DFT results

Compound	Symmetry	Case	Method	Result
NbReSeTe3	P3m1	-	r²SCAN+rVV10	theoretical density 8.171 g cm⁻³; mean distance to the closest neighbouring atom 2.683 Å; cell length a 3.603 Å; c-axis length 13.39 Å; ⟨d⟩ from the Re site to its 6 NNs 2.690 Å
InAlTe3	C2/m	-	r²SCAN+D3(BJ)	theoretical density 5.204 g cm⁻³; mean distance to the closest neighbouring atom 2.672 Å; cell length a 14.23 Å; b-axis length 4.177 Å; c-axis length 11.31 Å; conventional-cell β 95.54 °
Sc3Ni2Pt	P-3m1	-	DFT-PBEsol	theoretical density 7.729 g cm⁻³; mean distance to the closest neighbouring atom 2.711 Å; cell length a 4.487 Å; c-axis length 5.513 Å; mean interatomic distance between nickel and its 8 nearest neighbouring atoms 2.744 Å; mean interatomic distance between platinum and its 8 nearest neighbouring atoms 2.763 Å
PtZn2Ge	P63/mmc	-	DFT-r2SCAN	theoretical density 10.42 g cm⁻³; mean distance to the closest neighbouring atom 2.541 Å; cell length a 4.292 Å; c-axis length 7.960 Å; ⟨d⟩ from the Ge site to its 3 NNs 2.478 Å
YRu2In2C	P4/mmm	-	DFT-r2SCAN	theoretical density 8.370 g cm⁻³; mean distance to the closest neighbouring atom 2.445 Å; cell length a 4.139 Å; c-axis length 6.168 Å; ⟨d⟩ from the In site to its 5 NNs 2.698 Å
Ti3VC2Ga2	P3m1	-	DFT-r2SCAN	theoretical density 5.671 g cm⁻³; mean distance to the closest neighbouring atom 2.250 Å; cell length a 3.026 Å; c-axis length 13.22 Å; ⟨d⟩ from the Ga site to its 12 NNs 2.906 Å
Li3Ga	Fm-3m	biaxially strained by -2.4% in the (110) plane	DFT-r2SCAN	theoretical density 2.457 g cm⁻³; mean distance to the closest neighbouring atom 2.678 Å; minimum first-shell distance around Ga 2.681 Å; maximum distance from Ga to its first-shell neighbors 2.738 Å; strain component in the direction normal to (110) 0.894 %
Na2PtS2	Immm	-	DFT-PBEsol	theoretical density 5.144 g cm⁻³; mean distance to the closest neighbouring atom 2.594 Å; cell length a 3.518 Å; b-axis length 6.608 Å; c-axis length 8.477 Å; ⟨d⟩ from the Na site to its 17 NNs 3.375 Å
ordered Mg0.5Zn0.5La2N2	Cmmm	-	DFT-r2SCAN	theoretical density 6.225 g cm⁻³; mean distance to the closest neighbouring atom 2.233 Å; cell length a 5.330 Å; b-axis length 13.16 Å; c-axis length 5.334 Å; mean interatomic distance between magnesium and its 2 nearest neighbouring atoms 2.123 Å
ordered GaAlTe1.5Se1.5	Cm	-	rVV10	theoretical density 5.000 g cm⁻³; mean distance to the closest neighbouring atom 2.539 Å; cell length a 20.53 Å; b-axis length 4.052 Å; c-axis length 6.494 Å; conventional-cell β 91.01 °
HgIn2PbBr4	C2/m	-	DFT-r2SCAN	theoretical density 5.936 g cm⁻³; mean distance to the closest neighbouring atom 3.089 Å; cell length a 13.58 Å; b-axis length 4.515 Å; c-axis length 9.503 Å; conventional-cell β 113.2 °
VIrNi	P63/mmc	-	DFT-r2SCAN	theoretical density 13.36 g cm⁻³; mean distance to the closest neighbouring atom 2.439 Å; cell length a 4.061 Å; c-axis length 5.254 Å; ⟨d⟩ from the Ni site to its 11 NNs 2.583 Å
CaScCu2Pb2	P-3m1	-	DFT-r2SCAN	theoretical density 7.824 g cm⁻³; mean distance to the closest neighbouring atom 2.808 Å; cell length a 4.517 Å; c-axis length 7.525 Å; ⟨d⟩ from the Pb site to its 3 NNs 2.677 Å
PCl3	P-1	-	r²SCAN+D3(BJ)	theoretical density 2.048 g cm⁻³; mean distance to the closest neighbouring atom 2.054 Å; b-axis length 6.046 Å; c-axis length 7.778 Å; ⟨d⟩ from the Cl site to its 3 NNs 2.795 Å
SnMo3S2Se6	P3m1	-	r²SCAN+D3(BJ)	theoretical density 6.232 g cm⁻³; mean distance to the closest neighbouring atom 2.540 Å; cell length a 3.358 Å; c-axis length 25.77 Å; ⟨d⟩ from the Sn site to its 6 NNs 2.671 Å
ordered Mg0.25Cd0.5Zn0.25Te	Pmm2	-	DFT-HSE06	theoretical density 5.145 g cm⁻³; mean distance to the closest neighbouring atom 2.743 Å; cell length a 4.541 Å; b-axis length 9.111 Å; c-axis length 6.435 Å; mean interatomic distance between cadmium and its 4 nearest neighbouring atoms 2.833 Å